Calculations on crystalline TaC on amorphous HfSiO4 with 4.5 O/nm² between them with r2SCAN (remark: a learned potential made the glass) yield a work function of the parted electrode of 6.776 eV.

With r2SCAN, we obtain for V3Ti on amorphous ZrO2 (remark: a learned potential made the glass) a work function of the parted electrode of 3.810 eV and a unrelaxed work of separation of 4.323 J/m².

With r2SCAN, we obtain for largely disordered Au₃Zr in contact with a-Al₂O₃, with 2 O/nm² at the interface (remark: a learned potential made the glass) a work function of the parted electrode of 4.386 eV and a unrelaxed work of separation of 2.840 J/m².

With r2SCAN, we obtain for crystalline Ta in contact with a-HfSiO₄, with 7 O/nm² at the interface (remark: a learned potential made the glass) a work function of the parted electrode of 4.636 eV and a unrelaxed work of separation of 1.141 J/m².

With r2SCAN, we obtain for crystalline Ta₃Ti in contact with a-ZrO₂, with 7 O/nm² at the interface (remark: a learned potential made the glass) a work function of the parted electrode of 4.409 eV and a unrelaxed work of separation of 2.337 J/m².

Calculations on Ag3Ru on amorphous ZrO2 with r2SCAN (remark: a learned potential made the glass) yield a work function of the parted electrode of 4.235 eV and a unrelaxed work of separation of 0.571 J/m².

With r2SCAN, we obtain for Pb₃Ca in contact with a-HfSiO₄ (remark: a learned potential made the glass) a work function of the parted electrode of 2.868 eV and a unrelaxed work of separation of 1.099 J/m².

With r2SCAN, we obtain for largely disordered AlMg in contact with a-ZrO₂, with 4.5 O/nm² at the interface (remark: a learned potential made the glass) a work function of the parted electrode of 3.790 eV.

Calculations on NiRu in contact with a-ZrO₂ with r2SCAN (remark: a learned potential made the glass) yield a work function of the parted electrode of 4.462 eV and a unrelaxed work of separation of 1.981 J/m².

Calculations on crystalline Hf₃WN₄ in contact with a-ZrO₂, with 4.5 O/nm² at the interface with r2SCAN (remark: a learned potential made the glass) yield a work function of the parted electrode of 5.650 eV.

Calculations on Pb in contact with a-ZrO₂ with r2SCAN (remark: a learned potential made the glass) yield a work function of the parted electrode of 3.850 eV and a unrelaxed work of separation of 0.194 J/m².

Calculations on crystalline HfMo in contact with a-Al₂O₃ with r2SCAN (remark: a learned potential made the glass) yield a work function of the parted electrode of 4.051 eV and a unrelaxed work of separation of 3.743 J/m².